{"compound": "AgCdN", "space_group": "#194", "method": "GGA-PBEsol", "formation energy from the elements [eV atom⁻¹]": 0.88}
{"compound": "Ge7Ni6Pd2Si", "space_group": "#6", "method": "r²SCAN", "formation energy from the elements [eV atom⁻¹]": -0.32}
{"compound": "B2NP", "space_group": "#187", "method": "PET-OMAD-S+D3(BJ) (machine-learned potential)", "formation energy from the elements [eV atom⁻¹]": 0.17}
{"compound": "LiNaNbO6Ta", "space_group": "#146", "method": "SCAN", "formation energy from the elements [eV atom⁻¹]": -2.81}
{"compound": "Cd2PbSSe2", "space_group": "#164", "method": "PET-MAD-S 1.6 (machine-learned potential)", "formation energy from the elements [eV atom⁻¹]": -0.67}
{"compound": "YScN2", "space_group": "P3m1", "method": "MACE-MPA-0 (machine-learned potential)", "formation energy from the elements [eV atom⁻¹]": -1.80}
{"compound": "NaTl", "space_group": "#123", "system": "P4/mmm-type ordering", "method": "GGA-PBE", "formation energy from the elements [eV atom⁻¹]": -0.08, "observed": "NaTl (Fd-3m): formation enthalpy -9 kcal/mol (298 K)"}
{"compound": "WReSe4", "space_group": "P21/m", "method": "optB88-vdW", "formation energy from the elements [eV atom⁻¹]": -0.36}
{"compound": "HgS4Zn3", "space_group": "#156", "method": "PET-OMAD-S (machine-learned potential)", "formation energy from the elements [eV atom⁻¹]": -0.64}
{"compound": "GeNi2Pt2Si3", "space_group": "#6", "method": "PET-OMat-S (machine-learned potential)", "formation energy from the elements [eV atom⁻¹]": -0.50}
{"compound": "NbP2Ta", "space_group": "#174", "method": "GGA-PBE", "formation energy from the elements [eV atom⁻¹]": -0.45}
{"compound": "Li4O4W", "space_group": "#87", "method": "BLYP", "remark": "doubtful: it includes the strain energy of another functional's geometry", "formation energy from the elements [eV atom⁻¹]": -2.13}
{"compound": "CdMgO3Zn", "space_group": "#156", "method": "GGA-PBEsol", "formation energy from the elements [eV atom⁻¹]": -1.70}
{"compound": "GaMgNaO3", "space_group": "#15", "method": "r²SCAN", "formation energy from the elements [eV atom⁻¹]": -2.09}
{"compound": "C2GeSi", "space_group": "#156", "system": "P3m1 chemical order, 38% hetero-pairs", "method": "AM05", "remark": "doubtful: it includes the strain energy of another functional's geometry", "formation energy from the elements [eV atom⁻¹]": 0.07}
{"compound": "HfNbCN", "space_group": "R3m", "method": "GGA-PBEsol", "formation energy from the elements [eV atom⁻¹]": -1.27}
{"compound": "HfW3S4O4", "space_group": "Cmmm", "method": "r²SCAN+rVV10", "remark": "doubtful: it includes the strain energy of another functional's geometry", "formation energy from the elements [eV atom⁻¹]": -1.48}
{"compound": "Fe2O9S2", "space_group": "#43", "method": "PBE+U", "formation energy from the elements [eV atom⁻¹]": -1.09}
{"compound": "NbMo2CN2", "space_group": "P-6m2", "method": "LDA", "remark": "doubtful: it includes the strain energy of another functional's geometry", "formation energy from the elements [eV atom⁻¹]": -0.90}
{"compound": "Y2Si2O7", "space_group": "P21/m", "method": "MACE-MPA-0+D3(BJ) (machine-learned potential)", "formation energy from the elements [eV atom⁻¹]": -3.45}
{"compound": "CGe7", "space_group": "#156", "method": "r²SCAN", "remark": "doubtful: it includes the strain energy of another functional's geometry", "formation energy from the elements [eV atom⁻¹]": 0.35}
{"compound": "AgCuNi4Sn2", "space_group": "#166", "method": "PET-OMat-S (machine-learned potential)", "formation energy from the elements [eV atom⁻¹]": -0.09}
{"compound": "Ga2PAs", "space_group": "R3m", "system": "R3m order with 12% unlike pairs", "method": "PET-MAD-S 1.6 (machine-learned potential)", "formation energy from the elements [eV atom⁻¹]": -0.47}
{"compound": "C5HfNb2Ta2", "space_group": "#1", "system": "P1-type ordering", "method": "GGA-PBEsol", "formation energy from the elements [eV atom⁻¹]": -0.74}